Calculated properties

uncovered (110) face of tungsten, surface W atom (bonded to 10 W, and to Ti of the adsorbate; level with the adsorbate-free surface's top heavy atom; one of 2 alike) beside the adsorbed product of the step Ti(NMe2)3* → Ti(NMe2)2* + NMe2* (earlier: Ti(NMe2)4 dissociates at its bond to NMe2), at a coverage of 0.88/nm² by r2SCAN ΔSCF on r2SCAN+rVV10 geometries (remark: its lab check passed, but had no case like this; the product may have lower forms) => BE(W 4f7/2) relative to the Fermi edge with single-line experimental calibration 30.78 eV, binding energy offset of the tungsten 4f7/2 photoemission peak from the substrate's own peak -0.61 eV, W 4f7/2 initial-state shift vs. the substrate line -0.52 eV, final-state component of the W 4f7/2 CLS (referenced to the substrate line) -0.09 eV